- LaAuSeSO8 (space group P3m1): SCAN (remark: doubtful: it includes the strain energy of another functional's geometry) formation energy -1.52 eV/atom
- Hg3STe2 (space group Imm2, no. 44): r2SCAN meta-GGA formation energy -0.18 eV/atom